Computed values

With DFT-r2SCAN, we obtain for interstitial H (charge 0; as H on metal; nearest metals Zn at 1.8 Å, Ga at 2.0 Å, Zn at 2.7 Å, In at 3.1 Å and Ga at 3.1 Å) in a-InGaZnO4 (cooling rate 270 K/ps) (remark: not checked against measurements; a learned potential made the glass; the structure isn't a minimum in HSE06; this form is never the stable one in HSE06) a second-moment width √M2 of the full In, Ga and H ESR hyperfine envelope of 19.3 mT, an RMS field spread σB of the whole In, Ga and H EPR hyperfine pattern about its center of gravity (largest single-nucleus contribution excluded) of 7.6 mT and a spin participation ratio (as a fraction of a cell of about 170 atoms) of 0.033. With LAK on r²SCAN geometries, we obtain for an O vacancy (charge +1; the missing O was bonded to 2 Ga and 2 Zn; nearest metals Ga at 1.8 Å, Zn at 2.1 Å, Ga at 2.4 Å, Zn at 2.5 Å and Ga at 3.4 Å) in amorphous GaZnO_x (Ga/Zn = 2/1) (remark: not checked against measurements; a learned potential made the glass; this form is never the stable one in HSE06) a second-moment width √M2 of the full In, Ga and H ESR hyperfine envelope of 127.0 mT, an RMS field spread σB of the whole In, Ga and H EPR hyperfine pattern about its center of gravity (largest single-nucleus contribution excluded) of 3.0 mT and a spin participation ratio (as a fraction of a cell of about 170 atoms) of 0.026. Calculations on an O vacancy holding one H (charge 0; as H on metal; the missing O was bonded to 2 Ga and 2 Zn; nearest metals Ga at 1.6 Å, Ga at 1.7 Å, Zn at 2.1 Å, Zn at 2.4 Å and Zn at 2.9 Å) in amorphous Ga-Zn oxide (Ga:Zn = 1:1) with LAK on r²SCAN geometries (remark: not checked against measurements; a learned potential made the glass; this form is never the stable one in HSE06) yield a second-moment width √M2 of the full In, Ga and H ESR hyperfine envelope of 32.0 mT, an RMS field spread σB of the whole In, Ga and H EPR hyperfine pattern about its center of gravity (largest single-nucleus contribution excluded) of 4.7 mT and a spin participation ratio (as a fraction of a cell of about 160 atoms) of 0.066.